Task: estimate the MACE-MPA-0 (machine-learned potential) result for Sc6ZnAl5 in Cmmm.
Answer: volume per atom 19.4 A^3/atom

Task: estimate the r²SCAN result for a neutral Zr vacancy in MgSc2ZrO in P4/mmm (40-atom cell).
Answer: density of states within about 0.4 eV of the Fermi energy 0.660 states/eV per atom